First-principles data

r²SCAN+rVV10 predicts that O1-NiO2 [P-3m1] (started as C2/m) has an energy relative to the P-3m1 structure of 0.00 meV/atom.
PET-OMAD-S (machine-learned potential) predicts that Cd<sub>2</sub>SeTe [P3m1, trigonal] ((11-20) plane strained biaxially by +1%) has a volume of 31.4 Å³ per atom.
DFT-LDA predicts that FeO<sub>4</sub>Rb<sub>3</sub> [I4/mmm, tetragonal] has a largest spin moment on one atom of 2.837 μB.
DFT (r2SCAN) predicts that Sn2ZnSSe2 [Cmc21] (on the lattice of Cd2ZnSSe2) has a mean distance to the nearest neighbour of 2.487 Å and a mean distance from the Sn site to its 4 nearest neighbours of 2.858 Å.
r²SCAN+D3(BJ) gives CCl<sub>2</sub>F<sub>2</sub> (dichlorodifluoromethane) [Fdd2, orthorhombic] an electron effective mass of 2.54 electron masses.
hybrid DFT (HSE06) predicts that NiBiNO [P4/nmm] (at 12 GPa) has a density of states within about 0.2 eV of the Fermi level of 0.124 states/eV per atom.
PET-OMat-S (machine-learned potential) predicts that CoFe<sub>3</sub>Ni<sub>8</sub> [Cmmm, orthorhombic] ((001) biaxial strain, ε<sub>∥</sub> = +1.5%, ε<sub>⊥</sub> = 0) has an energy relative to the unstrained cell of 6.008 meV/atom and a mean in-plane stress, positive in tension of 5.718 GPa.
DFT (r2SCAN) predicts that Co<sub>5</sub>Cu<sub>3</sub> [Pmm2, orthorhombic] (keeping the Rh<sub>3</sub>Co<sub>5</sub> lattice) has a density of states within about 0.2 eV of the Fermi level of 0.650 states/eV per atom, a spin polarisation near the Fermi level of -59.65 % and a largest spin moment on one atom of 1.977 μB.